We ran GFN1-xTB (tight binding) on Ga4PAs2Sb (I-4) (remark: without LO-TO splitting) and found that its highest-frequency Γ mode without LO–TO splitting is 292 1/cm.